Computed values

GGA-PBE run on Br₆GaSb, 2D sheet, both in-plane lattice constants changed by +3% finished: ionization potential = 6.85 eV